DFT results

1. initial intermediate of Al-As bond oxidation by Br2 in the AlAs cluster Al(OH)2(H2O)-AsH2 in water, 3 further explicit waters, etchant at 1 mol/L, multistep oxidation; at this point: with the bond whole and no new group other than water on the metal after the oxidant has split: B3LYP-D4/C-PCM Al–As_LG distance (LG: leaving group) 2.703 Å
2. second intermediate species formed as HCl splits the aluminum–arsenic bond of AlCl2(H2O)-AsH2 (a cluster mimicking AlAs) in aqueous solution, 3 further explicit waters, etchant at 1 mol/L, its parts already together, a path on which the metal first binds the new group; at this point: with the bond whole and a new group other than water on the metal: B3LYP-D4/C-PCM Al–As_LG distance (LG: leaving group) 2.700 Å